Formula; Symmetry; Theory; Result
lanthanum iridium zinc boride LaIr₂Zn₂B; P4/mmm; DFT (r2SCAN); "bare intraband plasma frequency ħω_p 2.78 eV; smallest principal Drude plasma energy ħω_p 2.66 eV; lowest plasmon energy 14.26 eV; solar absorptance of an opaque sample 51 %; visible light transmission (VLT) through a 10 nm film 31 %; hyperbolic window width 0.00 eV"
YPt₄CuAl₂ intermetallic; R3̄m; DFT (r2SCAN); "bare intraband plasma frequency ħω_p 4.90 eV; smallest principal Drude plasma energy ħω_p 3.20 eV; lowest plasmon energy 17.35 eV; −ε_1/ε_2 at 633 nm 0.44; solar absorptance of an opaque sample 35 %; visible light transmission (VLT) through a 10 nm film 25 %"
Sr₂IrAl₂ intermetallic; R3̄m; DFT (r2SCAN); "bare intraband plasma frequency ħω_p 3.79 eV; smallest principal Drude plasma energy ħω_p 2.21 eV; lowest plasmon energy 12.02 eV; −ε_1/ε_2 at 633 nm 0.67; solar absorptance of an opaque sample 47 %; visible light transmission (VLT) through a 10 nm film 54 %"
Sc4PtAl3; P4/mmm; DFT (r2SCAN); "bare intraband plasma frequency ħω_p 3.35 eV; smallest principal Drude plasma energy ħω_p 2.49 eV; lowest plasmon energy 14.08 eV; −ε_1/ε_2 at 633 nm 0.15; solar absorptance of an opaque sample 43 %; visible light transmission (VLT) through a 10 nm film 22 %"
TiMo2Sn; Ama2; DFT (r2SCAN); "bare intraband plasma frequency ħω_p 2.09 eV; smallest principal Drude plasma energy ħω_p 1.82 eV; lowest plasmon energy 20.02 eV; solar absorptance of an opaque sample 39 %; visible light transmission (VLT) through a 10 nm film 14 %; hyperbolic window width 0.00 eV"
calcium lanthanum ruthenium phosphide CaLa₂Ru₆P₆; Immm; DFT (r2SCAN); "bare intraband plasma frequency ħω_p 3.28 eV; smallest principal Drude plasma energy ħω_p 2.52 eV; lowest plasmon energy 18.08 eV; solar absorptance of an opaque sample 51 %; visible light transmission (VLT) through a 10 nm film 31 %; hyperbolic window width 0.00 eV"
lanthanum copper silicide LaCuSi; P6̄m2; DFT (r2SCAN); "bare intraband plasma frequency ħω_p 2.63 eV; smallest principal Drude plasma energy ħω_p 1.74 eV; lowest plasmon energy 13.37 eV; solar absorptance of an opaque sample 50 %; visible light transmission (VLT) through a 10 nm film 35 %; hyperbolic window width 0.00 eV"
hafnium nickel germanide Hf₆NiGe₂; P6̄2m; DFT (r2SCAN); "bare intraband plasma frequency ħω_p 3.51 eV; smallest principal Drude plasma energy ħω_p 2.12 eV; lowest plasmon energy 18.49 eV; −ε_1/ε_2 at 633 nm 0.02; solar absorptance of an opaque sample 45 %; visible light transmission (VLT) through a 10 nm film 25 %"